HSE06-D3(BJ)//r2SCAN+rVV10 with a ωB97M-V cluster correction predicts that the etch step (*O)2Si(OH)2 + H2O(g) → (*O)Si(OH)3 + *OH (H2O breaking the Si-O back bond, with a neighbouring group of the surface as the proton's relay; once the site has reacted with 1 H2O) on α-quartz SiO2(10-10) at 7.6 vicinal silanol groups/nm² (in-plane cell area of 1.31 nm²) (remark: r2SCAN+rVV10 missed its lab check on barriers; a higher saddle may lie on the way) has an activation barrier (from the adsorbed state) of 1.79 eV, a transition-state energy (relative to the separated reactants) of 1.20 eV and a reverse barrier of 1.14 eV.
HSE06-D3(BJ)//r2SCAN+rVV10 with a ωB97M-V cluster correction predicts that the reaction Si-N-H* + TaCl5 → Si-N-TaCl4* + HCl (next cycle's ligand exchange; following N-H* + SiCl4 → N-SiCl3* + HCl and then N-SiCl3* + NH3 → N-SiCl2(NH2)* + HCl and then N-SiCl2(NH2)* + NH3 → N-SiCl(NH2)2* + HCl and then N-SiCl(NH2)2* + NH3 → N-Si(NH2)3* + HCl; the grafted Si is bonded to one NH of the surface) on (0001) face of β-Si3N4 bearing 6.0 NH2 and 6.0 NH per 100 Å² (simulation cell of area 1.50 nm²) (remark: r2SCAN+rVV10 missed its lab check on barriers; a higher saddle may lie on the way) has an activation barrier (from the adsorbed state) of 1.08 eV, a transition-state energy (relative to the separated reactants) of -0.88 eV, a reverse barrier (from an intermediate) of 0.36 eV and an overall barrier (largest rise from any state to a later one, desorption included) of 1.08 eV.
HSE06-D3(BJ)//r2SCAN+rVV10 gives the etch step (*Ge)(*GeH)2Ge(NH2) + HF(g) → (*Ge)(*GeH)GeF(NH2) + *GeH2 (HF breaking the Ge-Ge chain bond) on (110)-oriented germanium in which every top surface atom carries one H atom (in-plane cell area of 1.36 nm²) (remark: r2SCAN+rVV10 missed its lab check on barriers) an activation barrier (from the adsorbed state) of 2.53 eV, a transition-state energy (relative to the separated reactants) of 1.93 eV and a reverse barrier of 1.04 eV.
HSE06-D3(BJ)//r2SCAN+rVV10 with a CCSD(T) cluster correction predicts that the reaction Si-H* + InMe3 → Si-InMe2* + CH4 (ligand exchange on a hydrogen-ended surface) on (110)-oriented silicon with H termination (1 H per surface Si) (simulation cell of area 1.25 nm²) (remark: not checked against measurements) has an activation barrier (from the adsorbed state) of 1.52 eV, a transition-state energy (relative to the separated reactants) of 0.99 eV, a reverse barrier (from the adsorbed products) of 2.35 eV and an overall barrier (largest rise from any state to a later one, desorption included) of 1.52 eV.